First-principles data

WC gives orthorhombic Mo$_{2}$AsP (space group Pmn2$_{1}$, no. 31) an electronic density of states near the Fermi level (within about 0.2 eV) of 0.535 states/eV per atom. DFT-PBEsol gives Zr2AlN (space group P63/mmc) an electronic density of states near the Fermi level (within about 0.2 eV) of 0.378 states/eV per atom. DFT-PBE predicts that the orthorhombic TaNiSi$_{2}$ (100) surface (space group Pmn2$_{1}$, no. 31) (t$_{film}$ = 4.1 Å) has an electronic density of states near the Fermi level (within about 0.2 eV) of 0.583 states/eV per atom. DFT-r2SCAN gives the trigonal NiTeSe (11$\bar{2}$0) surface (space group P3m1, no. 156) (t$_{film}$ = 9.3 Å) an electronic density of states near the Fermi level (within about 0.2 eV) of 0.440 states/eV per atom. DFT (LDA) predicts that the B11 TiAg (100) surface (space group P4/nmm, no. 129) (t$_{film}$ = 10.1 Å) has an electronic density of states near the Fermi level (within about 0.2 eV) of 0.793 states/eV per atom. PW91 predicts that the hcp Al (10$\bar{1}$0) surface (space group P6$_{3}$/mmc, no. 194) (t$_{film}$ = 9.8 Å) (remark: doubtful) has an electronic density of states near the Fermi level (within about 0.2 eV) of 0.492 states/eV per atom. DFT-PBE predicts that the (100) surface of InBi (space group P4/nmm) (14.9 Å film) has an electronic density of states near the Fermi level (within about 0.2 eV) of 0.439 states/eV per atom. DFT-PBE gives the MoSi2-type Hf$_{2}$Cu (100) surface (t$_{film}$ = 4.7 Å) an electronic density of states near the Fermi level (within about 0.2 eV) of 1.466 states/eV per atom. revPBE gives CsCl-type LiAg (space group Pm-3m) an electronic density of states near the Fermi level (within about 0.2 eV) of 0.293 states/eV per atom and a ⟨v$_{F}$⟩ of 10.20 10⁵ m/s. DFT-PBEsol predicts that trigonal CrHf$_{2}$CN$_{2}$ (space group P3m1, no. 156) (remark: doubtful) has an electronic density of states near the Fermi level (within about 0.2 eV) of 0.151 states/eV per atom and a spin polarization ratio near the Fermi energy of -64.06 %. DFT-PBEsol predicts that orthorhombic WMo (space group Cmmm, no. 65) has an electronic density of states near the Fermi level (within about 0.2 eV) of 0.539 states/eV per atom. DFT-PBEsol gives the tetragonal ZrTiN$_{2}$ (110) surface (space group P4/mmm, no. 123) (t$_{film}$ = 4.4 Å) an electronic density of states near the Fermi level (within about 0.2 eV) of 0.529 states/eV per atom.